First-principles data

At the SevenNet-0 (machine-learned potential) level, a neutral Ge-on-Si antisite (site 3 of 4) in Si2CGe (space group Pmc21) (32-atom cell, from the pure elements) (remark: doubtful: it relaxed to a cell whose proportions differ from the given one's by over 8%) shows a defect formation energy of 0.5 eV.
According to HSE06 hybrid DFT, a neutral H interstitial in NbV2 (space group Fd-3m) (24-atom cell, Nb-rich) (remark: doubtful: it includes the strain energy of another functional's geometry) has a defect formation energy of -1.0 eV.
At the DFT (PBEsol) level, a neutral Ni vacancy defect (next to 4 Ni and 6 Si) in PdNi7Ge2Si6 (space group Pm) (32-atom supercell, elemental reference states) shows a defect formation energy of 2.3 eV.
At the DFT (PBEsol) level, a neutral Au vacancy (4-fold site) in Sr2Au3Al4Sb (space group P-4m2) (30-atom cell, from the pure elements) (remark: doubtful) shows a defect formation energy of 1.0 eV.
According to DFT (PBEsol), a neutral Si vacancy defect (10-fold site) in Y5Si3 (space group I4/mcm) (in the yttrium-rich limit, using a cell of 32 atoms) (remark: doubtful: it relaxed to a cell whose proportions differ from the given one's by over 8%) has a defect formation energy of 1.4 eV.
At the HSE06 hybrid DFT level, a neutral Ag vacancy defect in Mg2Y3Ag (space group P4/mmm) (24-atom supercell, elemental reference states) (remark: doubtful: it includes the strain energy of another functional's geometry) shows a defect formation energy of 1.7 eV.
According to DFT (PBEsol), a neutral Rb vacancy defect in RbFeSe2 (space group C2/c) (32-atom supercell, elemental reference states) has a defect formation energy of 2.7 eV.
At the MACE-MPA-0+D3(BJ) (machine-learned potential) level, a neutral O vacancy in TaOCl2Br (space group C2/m) (30-atom cell, from the pure elements) shows a defect formation energy of 5.1 eV.
At the HSE06 hybrid DFT level, a neutral Mo vacancy defect (next to 4 Mo and 4 Ta) in TaMo3 (space group P4/mmm) (in the tantalum-rich limit, using a cell of 32 atoms) (remark: doubtful: it includes the strain energy of another functional's geometry) shows a defect formation energy of 4.0 eV.
According to r2SCAN+D3(BJ), a neutral In vacancy defect (site 3 of 3) in In3Ga5TeSe7 (space group P3m1) (48-atom supercell, elemental reference states) has a defect formation energy of 2.5 eV.
According to DFT (PBEsol), a neutral Al vacancy defect (10-fold site) in MnCo2Al4 (space group R-3m) (42-atom supercell, elemental reference states) has a defect formation energy of 3.0 eV.
At the DFT-LDA level, a neutral Fe vacancy in MgFeIr2 (space group Fm-3m) (32-atom cell, from the pure elements) (remark: doubtful: it includes the strain energy of another functional's geometry) shows a defect formation energy of 3.5 eV.
At the HSE06 hybrid DFT level, a neutral Al vacancy defect (next to 9 Al, 2 La and 1 Rh) in LaRhAl11 (space group P-1) (26-atom supercell, elemental reference states) (remark: doubtful: it includes the strain energy of another functional's geometry) shows a defect formation energy of 0.6 eV.
According to MACE-MPA-0 (machine-learned potential), a neutral La vacancy defect (next to 3 Bi and 3 Te) in La8Bi4SbTe3 (space group R-3m) (32-atom supercell, elemental reference states) has a defect formation energy of 2.5 eV.
At the HSE06 hybrid DFT level, a neutral N vacancy (site 2 of 3) in Ti5NbC3N3 (space group P3m1) (48-atom cell, from the pure elements) (remark: doubtful: it includes the strain energy of another functional's geometry) shows a defect formation energy of 1.7 eV.
According to r2SCAN meta-GGA, a neutral S vacancy (site 2 of 2) in Sc4SeS3 (space group P63/mmc) (48-atom cell, from the pure elements) has a defect formation energy of 4.7 eV.
According to DFT (PBEsol), neutral interstitial S in MgHgS2 (space group I-42d) (40-atom supercell, elemental reference states) has a defect formation energy of 1.0 eV.
According to SevenNet-l3i5 (machine-learned potential), a neutral Hf antisite on the Ni site in HfPtNi4 (space group F-43m) (24-atom supercell, elemental reference states) has a defect formation energy of 0.1 eV.
At the SevenNet-0 (machine-learned potential) level, a neutral Al antisite on the C site (next to 6 Nb) in TiNb5Al2C4 (space group P-3m1) (48-atom supercell, elemental reference states) shows a defect formation energy of 4.3 eV.
At the PET-MAD-S 1.6 (machine-learned potential) level, a neutral Nb antisite on the Rh site (site 2 of 2) in HfNbRh6 (space group P4/mmm) (32-atom supercell, elemental reference states) shows a defect formation energy of 0.7 eV.
According to PET-MAD-S 1.6 (machine-learned potential), a neutral Mg antisite on the Pd site (site 3 of 4) in Mg2Pd9In (space group P4/mmm) (24-atom supercell, elemental reference states) has a defect formation energy of -0.9 eV.
According to r2SCAN meta-GGA, a neutral Zn vacancy defect (site 1 of 5) in HgZn5S6 (space group P3m1) (36-atom supercell, elemental reference states) has a defect formation energy of 4.6 eV.
According to HSE06 hybrid DFT, a neutral Ag vacancy defect in Na2AgSbBr6 (space group R3) (40-atom supercell, elemental reference states) (remark: doubtful: it includes the strain energy of another functional's geometry) has a defect formation energy of 1.4 eV.
According to r2SCAN+D3(BJ), a neutral N vacancy defect (next to 3 Al and 3 Sc) in Sc3InAl2N6 (space group C2/m) (36-atom supercell, elemental reference states) has a defect formation energy of 4.7 eV.